Simulation summary

Calculations on the reaction N-H* + Si2H6 → N-SiH3* + SiH4 on amorphous Si2N2O with 1.7 NH2, 3.4 OH and 3.4 NH per nm² (1.18 nm² cell, gas at 10 Pa) with transition-state theory on optB88-vdW//r²SCAN+rVV10 (remark: r2SCAN+rVV10 missed its lab check on sticking probabilities; its edge-sharing tetrahedra may be unusually reactive; one patch of a glass that a learned potential made; the slab has a lower form; with estimated vibrations) yield a log10 of the net rate per site in s⁻¹ at 150 °C, ignoring competing reactions of -13.4, a log10 of the net rate per site in s⁻¹ at 250 °C, ignoring competing reactions of -10.7, a log10 of the net rate per site in s⁻¹ at 350 °C, ignoring competing reactions of -8.9 and a log10 of the net rate per site in s⁻¹ at 450 °C, ignoring competing reactions of -7.6. With r2SCAN, we obtain for an extra Cu atom in organosilicate glass (SiCOH) with one methyl group to each Si (charge +1, Fermi level at mid-gap, mean over cells' lowest sites) (remark: not checked against measurements; the glass is a bond-switching model) an E_sol (ref. bulk Cu) of 2.37 eV and a solution energy relative to a free copper atom of -1.52 eV. With rev-vdW-DF2, we obtain for subsurface interstitial F under the W(110) surface (the most weakly bound atom of an adsorbed layer of 5.3 F atoms/nm² (3 per cell), with the others left on the surface, most stable site up to 2.15 Å deep) a maximum displacement of a substrate atom due to all F atoms in the supercell of 0.67 Å and an elastic energy stored in the cell's host lattice by all its fluorine atoms of 3.19 eV. Calculations on the transformation of HF plus Si(OH)2(GeH3)2 into SiF(OH)2(GeH3) plus GeH4 under aqueous conditions (1 M undissociated species in pure water, implicit solvent only) with DLPNO-CCSD(T)/CBS//B3LYP-D4 plus ωB97M-V/SMD solvation (remark: checked against only a few measurements; the continuum hydrates HF too weakly) yield a Gibbs free energy change for the reaction at 25 °C of -141.7 kJ mol⁻¹. With LDA, we obtain for lanthanum-doped Hf0.5Zr0.5O2 in the polar Pca2_1 phase, La on 6.25% of cation sites with compensating V_O on 1.56% of O sites (mechanically free, single Hf15Zr15La2O63 SQS, monodomain, long axis as 1, polarization as 3, sign of P taken from the fluorite reference) (remark: not checked against measurements) a second-order elastic constant C44 of 86 GPa, a second-order elastic constant C55 of 85 GPa and a second-order elastic constant C66 of 117 GPa. Calculations on gaseous SiO(OH)2⁺ (doublet, cation of: dihydroxooxosilicon) with ωB97X-D3(BJ) yield a shortest central atom–ligand distance d(Si–O) of 1.559 Å, a maximum centre-to-ligand Si–O distance of 1.624 Å, an O-Si-O bond angle (min.) of 115 ° and a largest angle subtended at Si by two O atoms of 124 °. Calculations on gaseous iPr-fmd (name: the neutral radical of the N,N'-diisopropylformamidinato ligand) with r²SCAN-D4//ωB97X-D3(BJ) (remark: not checked against measurements) yield a vertical ionization potential of 8.74 eV, an adiabatic ionization energy (rearranged cation) of 5.80 eV, an EA (vertical) of 1.71 eV and a vertical detachment energy of the anion of 1.97 eV. With HISS, we obtain for self-trapped holes (a peroxide at charge +2) in amorphous In-Ga oxide (In:Ga = 1:1) (on atoms within a few Å of an O site at the top of the valence band, originally bonded to Ga at 1.82 Å, Ga at 1.88 Å, In at 2.26 Å) (remark: a learned potential made the glass; not checked against measurements, and a related check on crystals missed; one site in one model) an E_CBM - E(2+/0) of 2.39 eV and an E(2+/0) - E_VBM of 1.40 eV. Calculations on the Al(CH3)2I/Mo(111) adsorption system with r²SCAN+rVV10//rev-vdW-DF2 (remark: the same calculation in rev-vdW-DF2 missed its lab check; some starts fell apart, so it may be short-lived) yield an E_ads (negative if bound) of -4.02 eV and a formation energy ΔE_f with respect to solid aluminum and gaseous CH4, HI and H2 of -3.69 eV. With scalar-relativistic ωB97M-V, we obtain for a free pair of neutral beryllium and fluorine atoms (lowest-energy state found, with respect to the isolated atoms) (remark: not checked against measurements) an interaction energy at a separation of 0.25 Å of 569.3 eV, an interaction energy at a separation of 0.3 Å of 382.4 eV, an interaction energy at a separation of 0.35 Å of 271.2 eV, an interaction energy at a separation of 0.4 Å of 202.2 eV, an interaction energy at a separation of 0.45 Å of 156.9 eV and an interaction energy at a separation of 0.5 Å of 121.9 eV. With r²SCAN+rVV10, we obtain for epitaxial Re strained to the in-plane lattice of Al(100) (3-layer film) a workfunction of 4.81 eV, a d_min(first layer–Al_sub) of 2.68 Å, an unsigned Hirshfeld spin moment per atom in the outermost layer of 0.00 μ_B and a d-band center of the top layer relative to the Fermi level of -0.79 eV. Calculations on C2H4 bound to hydroxylated monoclinic HfO2(-111), areal OH densities: terminal 2.3/nm², bridging 2.3/nm² (intact molecule, surface coverage 0.76 nm^-2) with RPBE-D3//r²SCAN+rVV10 (remark: not checked against measurements) yield an adsorption energy E_ads (negative = exothermic) of -0.48 eV. Calculations on Sn-doped, O-deficient polar orthorhombic Pca2_1 ZrO2 with Sn on 3.12% of cation sites and uncompensated vacancies on 1.56% of O sites (fully relaxed, one Zr31SnO63 SQS, uniform switching through the tetragonal P4_2/nmc structure) with r²SCAN+rVV10 (remark: this method missed its lab check; real films switch at far lower fields) yield a theoretical intrinsic coercivity from the steepest slope of the polarization-reversal path, forward of 8.6 MV/cm and a backward intrinsic coercive field (maximum-slope estimate from the switching path) of 4.5 MV/cm. With PBEsol on rescaled r²SCAN geometries, we obtain for a free-standing 1.17 nm thick (001) film of MoSi2 (I4/mmm) (9 atomic layers, both faces Si-terminated and cut 1.29 Å above the next Mo layer, with 9.7 Cl atoms/nm² adsorbed in an ordered layer on the top face) (remark: this method missed its lab check on elements' work functions) an average work function of the top and bottom surfaces of 4.85 eV. With PBEsol, we obtain for wurtzite GaN co-doped with Mg (12.5% of cation sites) and Hf (12.5% of cation sites) (relaxed lattice parameters and positions (zero stress), one Ga36Mg6Hf6N48 SQS, no configurational averaging) (remark: the same calculation in r2SCAN+rVV10 missed its lab check) an ion-clamped dielectric constant perpendicular to c of 6.03 and an extraordinary component of the high-frequency dielectric tensor, E ∥ c of 6.33. Calculations on the reaction GeH4(g) → GeH3* + H* (dissociative adsorption; GeH3 goes to the Si atom and H to the As atom) at the two atoms of one dimer (bare Si and bare As) on clean Si(001)-2x1 (A = 2.36 nm² per surface cell) with RPBE//r²SCAN+rVV10 (remark: r2SCAN+rVV10 missed its lab check on barriers; a lower path may exist; other bonds change too; the product isn't quite the equation's) yield an E_a,rev of 0.48 eV. With r²SCAN+rVV10, we obtain for dysprosium-doped HfO2 in the polar Pca2_1 phase, Dy on 12.5% of cation sites with compensating V_O on 3.12% of O sites (mechanically free, single Hf28Dy4O62 SQS, monodomain, long axis as 1, polarization as 3, sign of P taken from the fluorite reference) a clamped-ion piezoelectric stress constant e33 of 0.50 C/m², an e33 (internal-strain contribution) of -1.25 C/m² and a clamped-ion component C33 of the elastic tensor of 433 GPa. With r²SCAN with HSE06 band edges, we obtain for interstitial H in cubic SrTiO3 (Pm-3m) (with the pure elements as reservoirs) (remark: a lower state may be missing; not checked against measurements) a defect formation energy E^f for a mid-gap Fermi level of -0.39 eV and an energetically most favorable charge state, Fermi level halfway between VBM and CBM of 1 e. Calculations on an O atom (bonded to 4 Zn; 2.76 Å from the defect) at an O vacancy holding two H (charge 0; as two H on metals; the missing O was bonded to 2 Ga and 1 Zn; nearest metals Ga at 1.7 Å, Zn at 1.9 Å, Ga at 2.9 Å, Zn at 3.4 Å and Zn at 3.6 Å) in amorphous oxide of Ga and Zn in the atomic ratio 1:5 with LAK on r²SCAN geometries (remark: such values missed their lab check; a learned potential made the glass; includes a lasting rearrangement of the glass) yield a ¹⁷O quadrupole coupling constant (C_Q) of 2.57 MHz. Calculations on one Cr atom on free-standing monolayer 1H-MoS2 with a 21.8° tilt boundary of pentagons and heptagons, with S-S bonds with rev-vdW-DF2 on r²SCAN+rVV10 geometries (remark: not checked against measurements; a trap on the path costs more to leave; assumes that the spin changes freely; leaving the opening costs more) yield an activation energy for penetration of the sheet from the site where it lands of 0.15 eV. With optB88-vdW//r²SCAN+rVV10, we obtain for the reaction O-H* + Ru(EtCp)2 → O-Ru(EtCp)* + EtCpH (Ru(EtCp)2 = bis(ethylcyclopentadienyl)ruthenium) at a full inhibitor layer of tris(dimethylamino)(methyl)silane (bound by SiMe(NMe2)3 + H* → SiC5H15N2* + C2H7N; 0.7 per nm²) on SiOCH model surface of methylated a-SiO2 (2.8 Si-CH3/nm², 1.4 OH/nm²) (A = 1.45 nm² per cell) (remark: not checked against measurements; one patch of a glass that a learned potential made; the slab may have a lower form) a ΔE_TS (vs. separated reactants) of 1.32 eV, an activation energy from the adsorbed state of 2.24 eV, a shift of the transition-state energy by the inhibitor, inhibited less uninhibited surface, each at its best site of 0.51 eV, a reaction energy from the separated reactants to the adsorbed products of 0.53 eV and a reaction energy from the separated reactants to the separated products of 2.12 eV. With rev-vdW-DF2, we obtain for one Ge-for-Si substitution 4.5 Å deep in CoSi2(111) with Si termination a height of the germanium atom over the uppermost atoms of the pristine surface of -4.52 Å, a Ge off-centering distance of 0.02 Å, a closest germanium–cobalt contact distance of 2.34 Å, a closest germanium–silicon contact distance of 2.71 Å, a partial charge on Ge from Bader analysis of 0.21 e and a Δr_max (host atoms) of 0.04 Å. With PBEsol, we obtain for In incorporated on the Si sublattice in MnP-type NiSi (remark: not checked against measurements) a defect relaxation volume of 8.9 Å^3, a strain derivative of the formation energy under tensile biaxial strain in the (001) plane of -102 meV/% and a ∂E_form/∂ε for [100] uniaxial loading with free lateral relaxation, tensile strain positive of -47 meV/%. With rev-vdW-DF2, we obtain for the elementary step CH3N(C)CH2CCH2* + * → CH3N(C)CH2CCH* + H* on Ni(111) (remark: not checked against measurements) a reaction energy with each species adsorbed separately of -0.76 eV.